HfYSb (space group No. 129), H_i (q = 0) center, 24-site supercell, all Δμ = 0 relative to the elemental phases
functional: MS-B86bl
remark: doubtful: it includes the strain energy of another functional's geometry
formation energy: -0.6 eV

GaIn3Mg2O8 (space group No. 166), Mg_In (q = 0) center, 56-site supercell, all Δμ = 0 relative to the elemental phases
functional: LDA
remark: doubtful: it includes the strain energy of another functional's geometry
formation energy: -0.2 eV

ZnGaBi (space group F-43m), neutral Zn-on-Bi antisite, 24-atom cell, from the pure elements
functional: PBEsol
remark: doubtful
formation energy: 0.4 eV

CrB-type PtHf, Vac_Pt (q = 0) center, Hf-rich case, periodic cell with 24 atoms
functional: LDA
remark: doubtful: it includes the strain energy of another functional's geometry
formation energy: 1.6 eV

Ni3PdCaB (space group No. 191), Vac_Pd (q = 0) center, 36-site supercell, all Δμ = 0 relative to the elemental phases
functional: PBEsol
formation energy: 1.7 eV

Cs5H4Br (space group No. 12), Vac_Cs (q = 0) center (next to 6 H), 30-site supercell, all Δμ = 0 relative to the elemental phases
functional: HSE06
remark: doubtful: it includes the strain energy of another functional's geometry
formation energy: 3.2 eV

LiOH (space group No. 129), Vac_H (q = 0) center, 24-site supercell, all Δμ = 0 relative to the elemental phases
functional: r2SCAN+D4
formation energy: 3.0 eV

RuSe2 (space group No. 205), Vac_Ru (q = 0) center, Se-rich case, periodic cell with 24 atoms
functional: LAK
remark: doubtful: it includes the strain energy of another functional's geometry
formation energy: 1.5 eV